Simulation summary

According to LDA on r2SCAN+rVV10 geometries, (111)-oriented polar orthorhombic ZrO2 (space group Pca2_1) between short-circuited (0001)-oriented ruthenium electrodes (6 cation planes thick, hcp Ru strained to fit the film, abrupt single-domain model, polarization counted from cubic fluorite, with 1 O added for each outermost cation at its top interface, polarized toward the top interface) (remark: the same calculation in HSE06 missed its lab check) has an electron barrier height for polarization directed away from the interface of 1.35 eV, an n-type Schottky barrier with polarisation pointing towards the interface of 1.78 eV, a p-type Schottky barrier with polarisation pointing away from the interface of 2.43 eV and a hole injection barrier at the electrode to which the polarization points of 2.00 eV.